rev-vdW-DF2 run on RuO4/Al(111), clean surface, coverage 0.91 per nm², intact (remark: the same calculation in r2SCAN+rVV10 missed its lab check; at best metastable, as a reacted form is lower in r2SCAN+rVV10) finished: energy of adsorption, negative when adsorption is favorable = -4.95 eV
LAK on r2SCAN geometries run on amorphous indium gallium zinc oxide with an atomic ratio of In:Ga:Zn = 1:2:1, Ga atom (bonded to 4 O; 3.75 Å from the defect) at an O vacancy (charge 0; the missing O was bonded to 1 In and 2 Ga; nearest metals Ga at 1.6 Å, In at 1.9 Å, Ga at 2.4 Å, Zn at 2.8 Å and In at 3.6 Å) (remark: such values missed their lab check; a learned potential made the glass) finished: C_Q (e²qQ/h) of ⁷¹Ga = 17.9 MHz
DFT-HSE06 run on hexagonal La2O3 (P-3m1, #164), Hf_La–Hf_La complex, charge -1, spin 1/2, about C1 symmetry, nucleus: La with 7 O at 2.35 to 3.13 Å, 3.65 Å from the atom with the most spin (remark: this charge is never the stable one; the cell is far too small for this state; the isotropic part lacks core polarization) finished: ¹³⁹La A-tensor principal component (smallest in magnitude) = 40.8 MHz, middle eigenvalue of the ¹³⁹La hyperfine interaction tensor (ordered by absolute value) = 41.5 MHz, principal ¹³⁹La hyperfine coupling of largest magnitude = 64.8 MHz
DFT-r2SCAN run on additional F atom in a-Ti35Al15N50, in one cell, at the most stable site, with nearby atoms Al 1.77, Ti 2.05, Al 2.61 Å away (remark: a most stable site has a host atom moved to another place, and a lower one may have been missed; a learned potential made the glass) finished: lowest of the three F vibrational frequencies with host atoms fixed = 202 cm-1, frequency of the second-lowest of the three fluorine vibrational modes with the host held fixed = 286 cm-1, vibration frequency of the stiffest of the three fluorine modes in a static host = 500 cm-1
r2SCAN+rVV10 run on Si(100)-(2×1):F with one F per dimer atom, etch step (*O)(*Si)(*SiF)SiF + F2(g) → (*O)(*Si)SiF2 + *SiF2 (F2 breaking the Si-Si dimer bond; O inserted in one of its back bonds), 1.18 nm² cell (remark: not checked against measurements) finished: product energy relative to the separated reactants = -8.93 eV
PBEsol on HSE06 geometries run on wurtzite GaN (P63mc), Cd on Ga's site next to Mn on Ga's site, charge +1, spin 1, about Cs symmetry, nucleus: Ga with 4 N at 1.92 to 2.02 Å, 3.19 Å from the atom with the most spin, mean of 2 alike (remark: the isotropic part lacks core polarization) finished: A_iso(⁶⁹Ga) = 27.9 MHz, anisotropic part (A∥ − a_iso)/2 of the ⁶⁹Ga hyperfine interaction = 2.50 MHz
DFT-r2SCAN run on monoclinic ZrO2, Ca_Zr–V_O complex, charge 0, on the O site with 3 Zr at 2.05 to 2.16 Å finished: QTAIM charge of a single O atom 2.2 Å away from the defect centre = -1.30 e, QTAIM charge of a single O atom 2.3 Å away from the defect centre = -1.30 e, mean Bader charge on 2 O atoms at 2.5 Å from the defect centre = -1.35 e, QTAIM charge of a single Zr atom 2.8 Å away from the defect centre = 2.60 e, QTAIM charge of a single O atom 2.8 Å away from the defect centre = -1.33 e, mean Bader charge on 2 O atoms at 3.1 Å from the defect centre = -1.32 e
optB88-vdW//rev-vdW-DF2 run on Al(acac)I2 adsorbed on Al-terminated NiAl(100), acac: acetylacetonate (remark: the same calculation in rev-vdW-DF2 missed its lab check) finished: Ead (negative = bound) = -3.88 eV, ΔE_form, energy zero set by solid Al and CH4, H2O, HI and H2 gases = -2.87 eV